PBEsol on HSE06 geometries gives the V_O–W_Hf pair in monoclinic hafnia (space group P2_1/c) (charge +2, spin 1, on the O site with 3 Hf at a mean 2.08 Å, about C1 symmetry, nucleus: Hf with 7 O at 2.04 to 2.23 Å, 3.37 Å from the atom with the most spin) (remark: hardly checked against measurements for such a metal; the isotropic part lacks core polarization) an isotropic hyperfine coupling constant of ¹⁷⁷Hf of 16.9 MHz and a dipolar ¹⁷⁷Hf hyperfine coupling constant T (A∥ = a_iso + 2T) of 0.55 MHz.